Calculated properties

C in Fd-3m, Pd_i; DD-RSH-CAM; charge-state transition level (+/0) referenced to the VBM: 0.80 eV; charge-state transition level (+/0) under the CBM: 4.78 eV; charge-state transition level (0/-) referenced to the VBM: 4.15 eV; charge-state transition level (0/-) under the CBM: 1.43 eV
ScAlO3 perovskite, H_i; HSE06; charge-state transition level (+/-) referenced to the VBM: 4.84 eV; charge-state transition level (+/-) under the CBM: 1.73 eV
h-BN, V_B–N_B; HSE06 (remark: N_B–v_B(+3) can rearrange into a lower defect; a lower state of N_B–v_B(+3) may be missing; N_B–v_B(+3) may not be converged; N_B–v_B(+2) may not be converged); charge-state transition level (3+/2+) referenced to the VBM: 0.11 eV; charge-state transition level (3+/2+) under the CBM: 5.44 eV
Sr2Bi2O2S3 in C2/m, V_Bi; r2SCAN with HSE06 band edges (remark: further charges may be stable); charge-state transition level (3+/+) referenced to the VBM: 0.39 eV; charge-state transition level (3+/+) under the CBM: 1.69 eV; charge-state transition level (+/2-) referenced to the VBM: 0.80 eV; charge-state transition level (+/2-) under the CBM: 1.28 eV; charge-state transition level (2-/3-) referenced to the VBM: 0.94 eV; charge-state transition level (2-/3-) under the CBM: 1.14 eV
lapieite (CuNiSbS3), V_Cu; DD-RSH-CAM; charge-state transition level (0/-) referenced to the VBM: 0.02 eV; charge-state transition level (0/-) under the CBM: 1.75 eV
MgZn2Te3 in Cc, Li_Mg; DD-RSH-CAM; charge-state transition level (0/-) referenced to the VBM: 0.08 eV; charge-state transition level (0/-) under the CBM: 3.05 eV
gittinsite (CaZrSi2O7), V_Si; r2SCAN with HSE06 band edges; charge-state transition level (0/-) referenced to the VBM: 2.52 eV; charge-state transition level (0/-) under the CBM: 4.08 eV; charge-state transition level (-/2-) referenced to the VBM: 2.71 eV; charge-state transition level (-/2-) under the CBM: 3.89 eV; charge-state transition level (2-/4-) referenced to the VBM: 3.35 eV; charge-state transition level (2-/4-) under the CBM: 3.25 eV
BaSb2Se4 in P21/c, H_i; r2SCAN+rVV10 with HSE06 band edges; charge-state transition level (+/-) referenced to the VBM: 1.00 eV; charge-state transition level (+/-) under the CBM: 0.65 eV
Sr3GeO5 in P4/ncc, V_O, direct coordinates 0.25 0.25 0.21, Wyckoff symbol 4c; r2SCAN with HSE06 band edges (remark: further charges may be stable); charge-state transition level (2+/+) referenced to the VBM: 2.91 eV; charge-state transition level (2+/+) under the CBM: 1.72 eV; charge-state transition level (+/0) referenced to the VBM: 4.09 eV; charge-state transition level (+/0) under the CBM: 0.54 eV
GaAl3O6 in R-3, interstitial H; HSE06; charge-state transition level (+/-) referenced to the VBM: 5.06 eV; charge-state transition level (+/-) under the CBM: 1.82 eV
LuBiO3 in Pnma, H_i; HSE06; charge-state transition level (+/-) referenced to the VBM: 2.64 eV; charge-state transition level (+/-) under the CBM: 1.32 eV
Cd2SnSiP4 in I-4, As_Si; HSE06; charge-state transition level (+/0) referenced to the VBM: 1.51 eV; charge-state transition level (+/0) under the CBM: 0.45 eV; charge-state transition level (0/-) referenced to the VBM: 1.81 eV; charge-state transition level (0/-) under the CBM: 0.14 eV
monoclinic ZrO2 in P21/c, La on Zr's site next to Ta on Zr's site; HSE06 (remark: the host may rearrange around La_Zr–Ta_Zr(+2)); charge-state transition level (2+/+) referenced to the VBM: 0.31 eV; charge-state transition level (2+/+) under the CBM: 4.90 eV
MgZnS2 in Pmc21, H_i; DD-RSH-CAM; charge-state transition level (+/-) referenced to the VBM: 2.96 eV; charge-state transition level (+/-) under the CBM: 1.84 eV
Ba2Y(CO3)2F3 in Pbcn, V_O, 8d site (0.2, 0.12, 0.86); r2SCAN with HSE06 band edges (remark: further charges may be stable); charge-state transition level (2+/+) referenced to the VBM: 2.41 eV; charge-state transition level (2+/+) under the CBM: 4.96 eV; charge-state transition level (+/0) referenced to the VBM: 2.95 eV; charge-state transition level (+/0) under the CBM: 4.41 eV; charge-state transition level (0/-) referenced to the VBM: 6.23 eV; charge-state transition level (0/-) under the CBM: 1.14 eV
Ag2Al2SeS3 in C2, Se_Al; r2SCAN with HSE06 band edges; charge-state transition level (2-/3-) referenced to the VBM: 2.68 eV; charge-state transition level (2-/3-) under the CBM: 0.23 eV
LaV3O9 in P21/m, V vacancy, site 2e at 0.74 0.25 0.35; r2SCAN with HSE06 band edges; charge-state transition level (+/0) referenced to the VBM: 1.24 eV; charge-state transition level (+/0) under the CBM: 2.96 eV; charge-state transition level (0/-) referenced to the VBM: 1.82 eV; charge-state transition level (0/-) under the CBM: 2.38 eV; charge-state transition level (-/2-) referenced to the VBM: 2.60 eV; charge-state transition level (-/2-) under the CBM: 1.60 eV
2H-AlN, V_Al–Y_Al; r2SCAN (remark: Y_Al–v_Al can rearrange into a lower defect); charge-state transition level (0/-) referenced to the VBM: 1.17 eV; charge-state transition level (-/2-) referenced to the VBM: 1.79 eV; charge-state transition level (2-/3-) referenced to the VBM: 2.40 eV
Bi6WO12 in R-3, W_Bi; r2SCAN+rVV10 with HSE06 band edges (remark: further charges may be stable); charge-state transition level (3+/+) referenced to the VBM: 2.15 eV; charge-state transition level (3+/+) under the CBM: 1.18 eV
ferroelectric orthorhombic HfO2, Y_Hf–Ti_Hf; HSE06 (remark: the host may rearrange around Ti_Hf–Y_Hf(+1)); charge-state transition level (+/0) referenced to the VBM: 0.59 eV; charge-state transition level (+/0) under the CBM: 5.49 eV
Zr3N4 in Pnma, P on N's site, site 4c at 0.36 0.25 0.48; DD-RSH-CAM; charge-state transition level (2+/0) referenced to the VBM: 0.46 eV; charge-state transition level (2+/0) under the CBM: 1.51 eV
Zn2TeSe in P3m1, V_Te; r2SCAN+rVV10 with HSE06 band edges (remark: further charges may be stable); charge-state transition level (2+/0) referenced to the VBM: 0.40 eV; charge-state transition level (2+/0) under the CBM: 1.10 eV
Lu3B5O12 in Pmna, Mg_Lu, 8i position, fractional coordinates 0.14, 0.0, 0.31; r2SCAN with HSE06 band edges (remark: further charges may be stable); charge-state transition level (0/-) referenced to the VBM: 1.38 eV; charge-state transition level (0/-) under the CBM: 5.79 eV
Zn5Te4S in Imm2, V_Te, Wyckoff 4d, x = 0, y = 0.3, z = 0.29; HSE06; charge-state transition level (2+/0) referenced to the VBM: 0.64 eV; charge-state transition level (2+/0) under the CBM: 1.33 eV; charge-state transition level (0/2-) referenced to the VBM: 1.63 eV; charge-state transition level (0/2-) under the CBM: 0.34 eV